DFT results

compound  space group  method  remark  formation energy [eV/atom]
CuGaS$_{2}$  R$\bar{3}$m  mBEEF  doubtful: it includes the strain energy of another functional's geometry  -0.42
Ag$_{2}$BePbS$_{4}$  I$\bar{4}$2m  PBEsol  -  -0.31
ordered W$_{0.5}$Mo$_{0.5}$Se$_{0.75}$Te$_{1.25}$  P3m1  r2SCAN+rVV10  -  -0.34
HgIrS$_{4}$  P2/m  r2SCAN  doubtful: it includes the strain energy of another functional's geometry  -0.22
BaSn5  P6/mmm  MACE-MPA-0 (machine-learned potential)  -  -0.31
AuCu$_{3}$Zn  C2/c  BEEF-vdW  doubtful: it includes the strain energy of another functional's geometry  -0.04
Cd$_{2}$GeSe$_{4}$  I$\bar{4}$  PBEsol  -  -0.43
ZrSe  P-62m  PBEsol  -  -1.08